First-principles data

formula; case; theory; Bader charge of the reacting Br at the TS [e]
Cu(111) with a terrace Br density of 1.1 per nm²; etch step *CuBr + *Br → CuBr2(g) (the Cu is an adatom, and takes Br from the terrace), 0.88 nm² cell; r2SCAN+rVV10; -0.46